Calculated properties

formula; space group; system; method; work function [eV]
YNi2Ga; R-3m, rhombohedral; (11-20) slab, d_slab = 12.3 Å; DFT (r2SCAN); 4.16
Mg3RhAl3Si2; P-62m, hexagonal; (10-10) slab, d_slab = 11.6 Å; hybrid DFT (HSE06); 3.97
ScCoGe; -; (10-10)-cut slab, around 11 Å in thickness, indices relative to the ordered structure's axes, outermost Sc exchanged for Hf; DFT-PBEsol; 4.03
TaPt; -; (110)-cut slab, film thickness ca. 9 Å, Miller–Bravais indices {11-22} in the hexagonal parent, Pd substitution at the outermost Pt positions; HSE12; 4.32
HfMo2Ga2; -; (100)-cut slab, around 10 Å in thickness, indices relative to the ordered structure's axes, outermost Ga exchanged for Sn; DFT (r2SCAN); 4.43
LaScSe2; -; (11-20)-cut slab, around 12 Å in thickness, indices relative to the ordered structure's axes, outermost La exchanged for Lu; hybrid DFT (HSE06); 2.93
VIr3In2; P4/mmm, tetragonal; (101) slab, d_slab = 11.2 Å; rMS-RPBEl; 4.18
MnNi5; P-62m, hexagonal; (10-10) slab, d_slab = 3.7 Å; DFT-PBEsol; 4.58
Ir2RhCo3; P3m1, trigonal; (11-20) slab, d_slab = 6.6 Å; vdW-DF-C09; 4.45
Fe3Co2Pd; P4/mmm, tetragonal; (101) slab, d_slab = 10.4 Å; r2SCAN+rVV10; 4.39
Zr2MoCu; -; (110)-cut slab, thickness ≈ 7 Å, Ni substituted for the outermost Cu; DFT-PBEsol; 4.22
Pd2AsTe; P-6m2, hexagonal; (11-20) slab, d_slab = 9.9 Å; HSEsol; 5.00